Calculations on an O atom (bonded to 1 In and 3 Zn; to 3 Zn without the defect; 3.23 Å from the defect) at interstitial H (charge -1; as a hydroxyl; nearest metals Zn at 2.3 Å, Zn at 2.4 Å, Zn at 2.8 Å, Zn at 2.8 Å and In at 2.8 Å) in amorphous In-Ga-Zn oxide (In:Ga:Zn = 5:1:6) with LAK on r²SCAN geometries (remark: such values missed their lab check; a learned potential made the glass; it may ionize in a larger cell; metals trap two of the electrons, and in HSE06 such forms are almost never as stable as charge +1; includes a lasting rearrangement of the glass) yield a ¹⁷O quadrupole coupling C_Q (eQV_zz/h) of -1.87 MHz.
Calculations on the MoO(OH)Cl₂ + H → MoOCl₂ + H₂O reaction with all species adsorbed on Mo(321) with harmonic transition-state theory on optB88-vdW//rev-vdW-DF2 (remark: the same calculation in rev-vdW-DF2 missed its lab check on barriers; only an estimate, as no saddle converged; further bonds break past the saddle) yield a log10 of the forward rate constant in s⁻¹ at 200 °C, per site at unit coverages of -5.7, a log10 of the forward rate constant in s⁻¹ at 300 °C, per site at unit coverages of -2.2, a log10 of the forward rate constant in s⁻¹ at 400 °C, per site at unit coverages of 0.3 and a log10 of the reverse reaction rate per site in s⁻¹ at unit coverages and 300 °C of 9.4.
With HSE06 on r²SCAN geometries, we obtain for an O atom (bonded to 2 In and 2 Zn; 2.66 Å from the defect) at interstitial H (charge -1; as H on metal; nearest metals Zn at 1.6 Å, In at 2.3 Å, In at 2.5 Å, Zn at 2.8 Å and In at 3.1 Å) in amorphous InZnO_x (In/Zn = 1/2) (remark: such values missed their lab check; a learned potential made the glass; the structure isn't a minimum in HSE06; usually not the lowest form at this charge; includes a lasting rearrangement of the glass) a ¹⁷O quadrupole coupling C_Q (eQV_zz/h) of 6.04 MHz.
Calculations on an O atom (bonded to 1 In, 1 Ga and 1 Zn; 2.27 Å from the defect) at interstitial H (charge +1; as a hydroxyl; nearest metals Zn at 2.2 Å, Ga at 2.3 Å, In at 2.4 Å, In at 2.6 Å and Zn at 2.7 Å) in amorphous InGaZnO4 with DFT (r2SCAN) (remark: not checked against measurements; a learned potential made the glass; without the cell's charged background, about 0.2 eV higher per unit of positive charge; with the core hole its sign may differ) yield an initial-state O 1s core-level binding energy shift relative to the O average in the defect-free film of -0.10 eV and a change in the atom's initial-state O 1s binding energy on introducing the defect of 0.12 eV.
Calculations on Au replacing Al in alpha-Al₂O₃ (lowest-energy configuration for each charge state) with hybrid DFT (HSE06) (remark: not checked against measurements) yield a min eig(P_ij), elastic dipole tensor, q = -2, E_F − E_VBM = 0 (positive for expansion) of 11.0 eV, an intermediate principal value of the elastic dipole tensor (positive = expansive) for charge state -2, Fermi level at the VBM of 35.4 eV and an elastic dipole tensor, max. principal value (q = -2, E_F at VBM, > 0 for expansion) of 35.4 eV.
With hybrid DFT (HSE06), we obtain for Ge replacing N in wurtzite GaN in P6₃mc (charge +2, spin 3/2, about C3v symmetry, nucleus: N with 4 Ga at 1.90 to 1.96 Å, 3.32 Å from the atom with the most spin, mean of 3 alike) a ¹⁴N principal hyperfine coupling constant (smallest in magnitude) of 1.66 MHz, a ¹⁴N principal hyperfine coupling constant (middle by magnitude) of 1.67 MHz, a largest-magnitude principal component of the nitrogen-14 hyperfine interaction of 5.92 MHz and a core spin-polarisation contribution to the ¹⁴N Fermi contact term of -1.31 MHz.
With scalar-relativistic r²SCAN, we obtain for the Li–Ta pair (neutral atoms, isolated) (most stable electronic state found, plus sign indicates excess positive charge on the Ta side) a dipole moment μ at an interatomic distance of 0.4 Å of 0.77 D, a dipole moment μ at an interatomic distance of 0.45 Å of 0.71 D, a dipole moment μ at an interatomic distance of 0.5 Å of 0.92 D, a dipole moment μ at an interatomic distance of 0.6 Å of 1.40 D, a dipole moment μ at an interatomic distance of 0.7 Å of 1.79 D and a dipole moment μ at an interatomic distance of 0.8 Å of 1.96 D.
With DFT (r2SCAN), we obtain for an In atom (bonded to 5 O; to 6 O without the defect; 2.76 Å from the defect) at an O vacancy holding one H (charge +1; as H on metal; the missing O was bonded to 2 In and 1 Ga; nearest metals Ga at 1.7 Å, In at 2.1 Å, In at 2.8 Å, Ga at 3.1 Å and Ga at 3.2 Å) in amorphous InGaO_x (In/Ga = 1/1) (remark: not checked against measurements; a learned potential made the glass; without the cell's charged background, about 0.2 eV higher per unit of positive charge; with the core hole its sign may differ) an initial-state In 1s core-level binding energy shift relative to the In average in the defect-free film of 0.28 eV and a change in the atom's initial-state In 1s binding energy on introducing the defect of 0.32 eV.